formula	case	method	remark	result
InGaZnO4 (amorphous)	O atom (bonded to 1 In and 2 Ga; 3.43 Å from the defect) at an O vacancy (charge +2; the missing O was bonded to 1 In and 2 Ga; nearest metals Ga at 1.9 Å, Ga at 2.2 Å, In at 2.3 Å, Zn at 2.8 Å and Zn at 2.9 Å)	r²SCAN	such values missed their lab check; a learned potential made the glass	¹⁷O quadrupolar coupling constant C_Q 5.37 MHz; quadrupolar asymmetry parameter ηQ 0.21
P-doped silica glass (PSG, atomic P/Si = 1/8, Si32P4O74 supercell)	reaction Si-O + H2O → Si-OH + H-O of one molecule with one Si-O bond, at one 1.63 Å bond picked for a low transition state, with the attacked Si bonded to 4 O, and the leaving O to 2 Si at an angle of 126° to the bond, in the product	r²SCAN+rVV10	the glass is a bond-switching model	net atomic charge on the attacked Si (Bader) 3.26 e; Bader charge of the leaving oxygen -1.48 e; Bader effective charge of the O atom originating from the molecule -1.48 e; Bader charge on the transferred H atom 0.67 e
(0001) face of ruthenium with 25% of its hcp hollows filled by oxygen in a 2×2 superstructure	Cl atom (in Cl3Ti; bonded to Ti) of reacted TiCl4 (split into Cl3Ti (on O and Ru) and Cl (on Ru)), coverage 0.99 per nm²	r²SCAN ΔSCF on r²SCAN+rVV10 geometries	its lab check passed, but had no case like this; other products may be lower	chlorine 2p3/2 electron binding energy below the Fermi level after calibration against a single experimental peak 198.11 eV
oxygen vacancy in amorphous In–Ga–Zn–O (In:Ga:Zn = 2:1:1)	171-atom sample no. 8, Fermi level at the conduction band minimum, against ½O2	HISS	a learned potential made the glass; not checked against measurements	formation energy of the most favorable site in the +2 charge state 2.65 eV; formation energy of the most favorable site in the 0 charge state 2.69 eV
interstitial O in amorphous In-Ga-Zn oxide (In:Ga:Zn = 4:1:1)	at a site where it rests at charge 0 as a peroxide ion, with O bonded to In at 2.12 Å, Ga at 2.18 Å, and O bonded to Zn at 1.97 Å, In at 2.12 Å	r²SCAN	a learned potential made the glass; not checked against measurements, and a related check on crystals missed; one site in one model; includes a lasting rearrangement of the glass	transition level (0/-2) above Ev 0.20 eV
gaseous SiMe3(NHtBu)	name: (tert-butylamino)trimethylsilane	r²SCAN-D4//ωB97X-D3(BJ)	not checked against measurements	vertical ionization energy 7.92 eV; adiabatic ionisation energy 7.56 eV
GaN(0001), with three F for every four top Ga atoms	-	r²SCAN on r²SCAN+rVV10 geometries	the slab has an unscreened polarization field	out-of-plane electronic dielectric constant at the center of a thin slab 5.4
sinoite (Si2ON2)	arsenic-for-silicon substitution, in the growth that favours it most, with chemical potentials relative to the elements of 0 eV for As and -1.69 eV for Si	r²SCAN with HSE06 band edges	the defect may not keep this charge in a larger cell; an unsure finite-size correction; not checked against measurements	E_f(q = -5, EF = E_VBM) 33.39 eV
aqueous half-reaction [MoOF(OH)2(H2O)2] + H⁺ + e⁻ ⇌ [MoF(OH)3(H2O)2]	-	ωB97M-V/C-PCM//B3LYP-D4 with no outer waters	the same calculation in ωB97M-V/SMD missed its lab check	standard electrode potential relative to the standard hydrogen electrode (SHE) -0.28 V
system of two uncharged Sb atoms in free space	lowest electronic state found, the interaction energy over the bare nuclei's repulsion	scalar-relativistic r²SCAN	not checked against measurements	screening function Φ(R = 0.35 Å) 0.0889; screening function Φ(R = 0.4 Å) 0.0710; screening function Φ(R = 0.45 Å) 0.0581; screening function Φ(R = 0.5 Å) 0.0479; screening function Φ(R = 0.6 Å) 0.0326; screening function Φ(R = 0.7 Å) 0.0223
amorphous In-Ga-Zn oxide (In:Ga:Zn = 1:1:2)	Ga atom (bonded to 4 O at 1.80 to 1.89 Å), defect-free, quenched sample 5	LAK on r²SCAN geometries	such values missed their lab check; a learned potential made the glass; the sign means little, as η is near 1	NQCC C_Q for Ga-71 -14.9 MHz
Si(001) 2×1 surface without co-adsorbates	reaction H* + H* → H2(g) (recombinative desorption) at neighbouring atoms of two dimers in one row (Si-H and C-H), 2.36 nm² cell	rev-vdW-DF2//r²SCAN+rVV10	not checked against measurements; a state with two lone dangling bonds may have a lower, spin-polarized form	energy of reaction to the separated products 1.62 eV; surface reaction energy excluding product desorption 1.57 eV; desorption energy of the gaseous product 0.06 eV
the gas-phase dissociation Ru(C2H4)⁺ → Ru⁺ + C2H4	-	ωB97M-V//ωB97X-D3(BJ)	not checked against measurements; an atom's spin-orbit lowering may be too small	energy of dissociation at 0 K 1.71 eV
benzene adsorbed on α-cristobalite SiO2(101) with 2.4 OSiMe3 and 2.4 OH per nm²	coverage 0.61 per nm², intact	r²SCAN+rVV10	one of several forms of this termination	minimum nonbonded C(ads)···H(surf) distance 2.60 Å
gaseous AlCl3(NMe3)	name: trichloro(trimethylamine)aluminium	binary-encounter-Bethe (BEB) theory on Hartree-Fock orbitals with an ωB97M-V threshold	not checked against measurements	total electron ionization cross section at 100 eV 20.6 Å²; total electron ionization cross section at 200 eV 16.1 Å²; total electron ionization cross section at 500 eV 9.36 Å²; total electron ionization cross section at 1000 eV 5.64 Å²
gas-phase reaction MoOF4 + Si(NH2)3 → MoOF3 + SiF(NH2)3	second reactant: a molecular model of a K centre, which is a threefold Si with an unpaired electron; surface modeled: silicon nitride	ωB97X-D3(BJ)	the pair has a much lower bound form, so the molecule may stay on the site instead	ΔS of reaction at 1 bar and 298 K 23.9 J/(mol K); zero-point vibrational energy contribution to the heat of reaction 1.7 kJ/mol